DFT results

crystal, space group, system, functional, remark, electron effective mass [m_e], lab value
Ba₂HfPbO₆, "I4/m, #87", -, DFT-PBEsol, -, 0.39, -
Ba₂LaSbO₆, "R3̄, #148", -1% equibiaxial strain in (0001), DFT-PBE, -, 0.65, -
Zn5S4Se, R3m, -, DFT-PBEsol, -, 0.15, -
Zn₂Sn₃O₈, "P6₃mc, #186", -1% equibiaxial strain in (0001), DFT-PBEsol, -, 0.22, -
w-boron nitride, -, "ε_[11̄00] = +2.4%, uniaxial", GLLB-SC, -, 0.43, -
ordered Rb₀.₅Li₀.₅Cl₀.₅Br₀.₅, "R3m, #160", -, r²SCAN+D4, -, 0.43, -
Hf₃S₄Se₂, -, "two-dimensional (2D) nanosheet, under an in-plane biaxial strain of -1.5%", GLLB-SC, doubtful, 0.41, -
Sr₂HfSnO₆, "P4/mbm, #127", -, MS2, -, 0.36, -
Pb₃ZrTi₂O₉, "Pmm2, #25", +3% equibiaxial strain in (010), vdW-DF-C09, doubtful, 1.01, -
ordered Sr₀.₇₅Ca₀.₂₅Se, "Cmmm, #65", -, DFT-PBEsol, doubtful, 0.39, -
ordered Hf₀.₂₅Zr₀.₇₅O₂, "I4/mmm, #139", -, DFT-PBEsol, -, 0.80, -
HfZr2TiO8, C222, "-3% biaxial strain in the (001) plane, other dimensions held", DFT (LDA), -, 0.67, -
SnGeS2, Pmn21, -, DFT (LDA), doubtful, 0.26, -
WTeMo₂O₁₂, "I4mm, #107", "biaxially strained by +3% in the (001) plane, cell otherwise fixed", DFT-PBE, -, 0.36, -
cubic lithium bismuthide, "Fm3̄m, #225", -1.2% equibiaxial strain in (001), DFT-PBE, -, 0.35, -
SBr, "Aea2, #41", -, DFT (LDA), doubtful: it relaxed to a cell whose proportions differ from the given one's by over 8%, 1.49, -
ordered ScGa₀.₅Al₀.₅O₃, "R3, #146", -, DFT-PBEsol, -, 2.46, -
LiNbO3, C2/m, -, DFT-PBE, doubtful, 1.43, -
Ca₂ScTaO₆, "Pmm2, #25", in the unit cell of Pb₂ScTaO₆, DFT-PBE, doubtful, 0.97, -
ordered K₀.₅Li₀.₅TaO₃, "Pmm2, #25", "uniaxial strain ∥ [010]: +1.6%, transverse dimensions constant", DFT-PBE, -, 0.49, -
Ba2LaNbO6, C2/m, -3% biaxial strain in the (100) plane, PW91, doubtful, 0.75, -
SnWO5, Pmn21, -, DFT-PBE, -, 0.72, -
clinopyroxene magnesium metagermanate, -, 3 GPa, rev-vdW-DF2, -, 0.35, -
HfSi5N8, Pm, -, vdW-DF-cx, doubtful, 0.99, -
barium titanate (BaTiO₃), "I4/m, #87", +1% equibiaxial strain in (001), AM05, doubtful, 2.19, "unstrained BaTiO3 (phase not stated): electron mass = 10 m_e (smallest effective mass, slightly oxygen-deficient)"
Ge₂CO₆, "C2, #5", -, DFT-PBE, -, 0.54, -
ordered MoS₀.₂₅Se₁.₇₅, "Cm, #8", +2.4% equibiaxial strain in (100), PBE+D3(BJ), -, 0.71, -
MgSnO2, P4mm, on the lattice of CdSnO2, rVV10, doubtful, 0.55, -
zinc silicate (Zn₂SiO₄), "I4/mmm, #139", -, DFT-PBEsol, -, 0.27, -
ordered In₀.₂₅Al₀.₇₅P, "P3m1, #156", -, DFT-PBEsol, -, 0.38, -
YAlN₂, "P4/mmm, #123", -, DFT-PBE, -, 0.07, -
Sc₃C₂F, "P3̄m1, #164", -, DFT-PBEsol, -, 0.27, -